Boltzmann equation in PET-MAD, on a structure that the potential relaxed and DFT didn't run on MgCdC2O6 in P-1, #2, temperature: 300 finished: off-diagonal share of the lattice thermal conductivity at 300 K in an MLIP-based BTE calculation = 17 %, four-phonon scattering rate normalized to the total rate for heat-carrying phonons at 300 K (BTE with MLP force constants) = 9 %, κ-weighted median phonon MFP (MLIP, BTE, 300 K) = 14.9 nm
r2SCAN+rVV10 run on Cs2PtC2 in P-3m1, #164 finished: enthalpy of formation = -0.16 eV atom⁻¹
r²SCAN run on La4Y2O6Te3 in I4/mmm, #139 finished: enthalpy of formation = -3.27 eV atom⁻¹
r²SCAN run on SrAuSi in P-6m2, #187 finished: electrical resistivity due to phonon scattering at 300 K along the least resistive direction = 16.49 uOhm cm, electrical resistivity anisotropy ratio (max/min) = 5.86, Ziman resistivity ρ_e-ph at T = 77 K (r²SCAN) = 3.69 uOhm cm, temperature coefficient of the phonon-limited resistivity at 300 K in r2SCAN = 0.364 % per K, Drude relaxation time at 300 K (r2SCAN) = 8.5 fs, ħω_p (r²SCAN) = 5.01 eV